DFT results

orthorhombic WSiO4 (Pnc2) by DFT-r2SCAN -> density 8.223 g/cm³, mean distance to the nearest neighbour 1.792 Å, lattice constant a 5.160 Å, lattice constant b 4.243 Å, lattice constant c 5.090 Å, mean distance from the W site to its 6 nearest neighbours 2.033 Å